| formula | symmetry | method | result |
|---|---|---|---|
| BiPtBaSb | Cmcm | r2SCAN+rVV10 | V$_{zz}$(Pt) -6.28 ×10²¹ V/m²; asymmetry parameter of the electric field gradient at Pt 0.76 |
| Ir$_2$Rh$_6$V | C2/m | DFT-r2SCAN | V$_{zz}$(Ir) 3.90 ×10²¹ V/m²; asymmetry parameter of the electric field gradient at Ir 0.37 |
| Au2ZnGa2 | P63/mmc | DFT-r2SCAN | V$_{zz}$(Au) -23.6 ×10²¹ V/m²; asymmetry parameter of the electric field gradient at Au 0.00; magnitude of the Au quadrupole coupling constant 313 MHz; highest NQR transition frequency for Au 156 MHz |
| NbAgAu | P4/nmm | DFT-r2SCAN | V$_{zz}$(Au) -6.39 ×10²¹ V/m²; asymmetry parameter of the electric field gradient at Au 0.00; magnitude of the Au quadrupole coupling constant 84.5 MHz; highest NQR transition frequency for Au 42.3 MHz |
| Pt$_2$IrRuLa$_8$ | P2/m | DFT-r2SCAN | V$_{zz}$(Ir) 22.1 ×10²¹ V/m²; asymmetry parameter of the electric field gradient at Ir 0.53 |
| Pt$_6$La$_2$Si | P-3m1 | DFT-r2SCAN | V$_{zz}$(La) 0.79 ×10²¹ V/m²; magnitude of the La quadrupole coupling constant 3.92 MHz; highest NQR transition frequency for La 0.840 MHz; V$_{zz}$(Pt) -20.2 ×10²¹ V/m²; asymmetry parameter of the electric field gradient at Pt 0.50 |
| K3Sr2NpSe6 | C2/m | r2SCAN+rVV10 | V$_{zz}$(Sr) 2.22 ×10²¹ V/m²; asymmetry parameter of the electric field gradient at Sr 0.09; magnitude of the Sr quadrupole coupling constant 16.4 MHz; highest NQR transition frequency for Sr 2.73 MHz |
| AuIn2Te | R-3m | r2SCAN+rVV10 | V$_{zz}$(Au) 2.82 ×10²¹ V/m²; asymmetry parameter of the electric field gradient at Au 0.01; magnitude of the Au quadrupole coupling constant 37.3 MHz; highest NQR transition frequency for Au 18.7 MHz |
| Al$_3$IrRhNiZr$_3$ | P-6 | DFT-r2SCAN | V$_{zz}$(Ir) 45.2 ×10²¹ V/m²; asymmetry parameter of the electric field gradient at Ir 0.00 |
| I-gold monobromide | - | r2SCAN+rVV10 | V$_{zz}$(Au) -32.4 ×10²¹ V/m²; asymmetry parameter of the electric field gradient at Au 0.04; magnitude of the Au quadrupole coupling constant 429 MHz; highest NQR transition frequency for Au 215 MHz |
| Cu$_2$PtY$_5$ | I4/mcm | DFT-r2SCAN | V$_{zz}$(Pt) -10.6 ×10²¹ V/m²; asymmetry parameter of the electric field gradient at Pt 0.00 |
| MgIrB | P-6m2 | DFT-r2SCAN | V$_{zz}$(Ir) -9.92 ×10²¹ V/m²; asymmetry parameter of the electric field gradient at Ir 0.00 |
| FeIr4CuGa2 | P4/mmm | DFT-r2SCAN | V$_{zz}$(Ir) 2.59 ×10²¹ V/m²; asymmetry parameter of the electric field gradient at Ir 0.39; magnitude of the Ir quadrupole coupling constant 51.2 MHz; highest NQR transition frequency for Ir 26.2 MHz |
| Zr3Ti2Ir3 | P63/mcm | DFT-r2SCAN | V$_{zz}$(Ir) 5.00 ×10²¹ V/m²; asymmetry parameter of the electric field gradient at Ir 0.24; magnitude of the Ir quadrupole coupling constant 98.6 MHz; highest NQR transition frequency for Ir 49.8 MHz |
| Ir$_2$RhHf | P4/mmm | DFT-r2SCAN | V$_{zz}$(Ir) -5.11 ×10²¹ V/m²; asymmetry parameter of the electric field gradient at Ir 0.54; magnitude of the Ir quadrupole coupling constant 101 MHz; highest NQR transition frequency for Ir 52.7 MHz |
| HgAg$_2$GeSe$_3$S | Cm | r2SCAN+rVV10 | V$_{zz}$(Hg) 26.8 ×10²¹ V/m²; asymmetry parameter of the electric field gradient at Hg 0.14; magnitude of the Hg quadrupole coupling constant 251 MHz; highest NQR transition frequency for Hg 126 MHz |